| Compound | System | Method | Remark | Result |
|---|---|---|---|---|
| α-quartz SiO2(10-10) with 7.6 vicinal silanols per nm² | etch step (*O)3Si(OH) + HF(g) → (*O)3SiF + H2O(g) (HF replacing OH), 1.31 nm² slab model | HSE06-D3(BJ)//r2SCAN+rVV10 | not checked against measurements | ΔE_ads prior to reaction (< 0 when bound) -0.64 eV; ΔE (separated reactants → separated products) 0.06 eV; energy of the adsorbed products relative to the separated reactants -0.71 eV; energy required to desorb the volatile reaction product 0.77 eV |
| Si(100)-(2×1), with one Cl on each dimer atom | etch step (*Si)2SiCl2 + H2O(g) → (*Si)SiCl2(OH) + *SiH (H2O breaking the Si-Si back bond; once the site has reacted with 1 Cl2), 1.18 nm² cell | HSE06-D3(BJ)//r2SCAN+rVV10 | not checked against measurements; includes the strain of a crowded layer | ΔE_ads prior to reaction (< 0 when bound) -0.15 eV; reaction energy from separated reactants to product -1.42 eV |